Calculated properties

Pb2LaNbO6 (Fm-3m) | DFT-PBE | m_e* 0.29 m₀
ScGa2AlO6 (Cm) | DFT-PBE | harmonic mean of the directional hole effective masses 2.625 m₀
AgNi2Al (P3m1), -2.4% biaxial strain in the (10-10) plane | EAM (force field) | volume 13.9 Å3/atom
YScAl2N4 (P4/mmm) | PET-OMAD-S (machine-learned potential) | volume 10.9 Å3/atom